{"formula": "Nb2Ni5Cu intermetallic", "sg": "Pm", "xc": "r²SCAN", "magnetic moment [μB/atom]": 0.00}